Calculated properties

Within DFT-PBEsol, CoPtAl2 (P2/m) (+0.75% shear strain between [100] and [010]) is found to have an average DOS within approximately ±0.4 eV of the Fermi level of 0.429 states/eV per atom, an energy difference ΔE with respect to the unstrained lattice of 0.263 meV atom⁻¹ and a τ$_{shear}$ of 0.871 GPa.
monoclinic Bi$_2$Pd (P$\bar{1}$ before relaxation) was studied in PET-OMAD-S (machine-learned potential) (remark: doubtful: it includes the strain energy of another functional's geometry), where its energy per atom referenced to the C2/m structure equals 0.71 meV atom⁻¹.